First-principles data

unsupported (101) nanosheet comprising 6 cationic layers of t-Hf0.5Zr0.5O2 (P42/nmc), indexed on a 3.6 × 3.6 × 5.2 Å cell, Hf and Zr in alternate planes, bare, doped with 1 Sr for Hf and 1 O vacancy per 45 Å² cell, dopants in the second cation layer by r2SCAN+rVV10 (remark: not checked against measurements; the doped film is only metastable) -> solution energy (taking up rock-salt SrO and giving off monoclinic HfO2) -0.774 eV per Sr, change on doping in the vacuum-level step (face near the dopants minus far face) -0.94 eV
unsupported (101) nanosheet comprising 6 cationic layers of t-ZrO2 (P42/nmc), planes indexed in a 3.6 × 3.6 × 5.2 Å lattice, bare surfaces, 1 strontium replacing zirconium and 1 oxygen vacancy per 45 Å² cell, dopants in the middle of the film by PBEsol on r2SCAN+rVV10 geometries (remark: not checked against measurements; the doped film is only metastable) -> solution energy (taking up rock-salt SrO and giving off monoclinic ZrO2) 0.068 eV per Sr, magnitude of the change on doping in the vacuum-level step 0.14 eV